Simulation summary

1. magnesium molybdenum fluoride MgMoF₆ (space group No. 225): SCAN density of electronic states g(E) within roughly 0.2 eV on either side of the Fermi level 0.863 states/eV per atom, spin polarization near the Fermi level 100 %, largest atomic spin magnetic moment 1.727 Bohr magnetons
2. Pd-Co-Ni compound Pd₂Co₃Ni₂ (space group No. 160), -3% biaxial strain in the (11-20) plane: DFT (PBEsol) density of electronic states g(E) within roughly 0.2 eV on either side of the Fermi level 1.177 states/eV per atom, spin polarization near the Fermi level -72.33 %, largest atomic spin magnetic moment 1.815 Bohr magnetons, energy difference ΔE with respect to the unstrained lattice 28.05 meV atom⁻¹, mean in-plane normal stress in the tension-positive convention -12.75 GPa
3. NbNi4 (space group R-3m): r2SCAN meta-GGA density of electronic states g(E) within roughly 0.2 eV on either side of the Fermi level 1.164 states/eV per atom, spin polarization near the Fermi level -58.95 %, largest atomic spin magnetic moment 0.826 Bohr magnetons
4. bct In: DFT (PBEsol) density of electronic states g(E) within roughly 0.2 eV on either side of the Fermi level 0.404 states/eV per atom, ⟨vF⟩ 15.96 10⁵ m/s